{"compound": "tetragonal Co3La2P4Ru", "space_group": "P-4m2, #115", "method": "r2SCAN meta-GGA", "states at the Fermi level [per eV per atom]": 0.44}
{"compound": "tetragonal CoFeNi6", "space_group": "P4/mmm, #123", "method": "r2SCAN meta-GGA", "states at the Fermi level [per eV per atom]": 0.91}
{"compound": "tetragonal Pt5Sc4Zn", "space_group": "P4/mmm, #123", "method": "r2SCAN meta-GGA", "states at the Fermi level [per eV per atom]": 0.47}
{"compound": "rhombohedral As3Se5Y8", "space_group": "R-3m, #166", "method": "r2SCAN meta-GGA", "states at the Fermi level [per eV per atom]": 0.30}
{"compound": "orthorhombic Fe2Sc6Si", "space_group": "Immm, #71", "method": "r2SCAN meta-GGA", "states at the Fermi level [per eV per atom]": 0.72}
{"compound": "cubic Ir4LaMg", "space_group": "F-43m, #216", "method": "r2SCAN meta-GGA", "states at the Fermi level [per eV per atom]": 1.12}
{"compound": "rhombohedral TaTe2", "space_group": "R-3m, #166", "method": "r2SCAN+rVV10", "states at the Fermi level [per eV per atom]": 0.63}
{"compound": "tetragonal AuBa8Pd5", "space_group": "I-4, #82", "method": "r2SCAN meta-GGA", "states at the Fermi level [per eV per atom]": 0.66}
{"compound": "orthorhombic HoNiO3", "space_group": "Pnma, #62", "method": "r2SCAN+U", "states at the Fermi level [per eV per atom]": 0.13}
{"compound": "orthorhombic AuBaGa2Sn", "space_group": "Imm2, #44", "method": "r2SCAN meta-GGA", "states at the Fermi level [per eV per atom]": 0.35}
{"compound": "tetragonal Au2BaZn2", "space_group": "P4/nmm, #129", "method": "r2SCAN meta-GGA", "states at the Fermi level [per eV per atom]": 0.39}
{"compound": "orthorhombic Ge7Ru2Sr3", "space_group": "Cmmm, #65", "method": "r2SCAN meta-GGA", "states at the Fermi level [per eV per atom]": 0.48}